[DFT (PBEsol)] MgSiAs2 in R-3m, +3% biaxial strain in the (0001) plane, other dimensions held: lowest optical phonon at the zone centre (negative if imaginary) = 106.6 cm⁻¹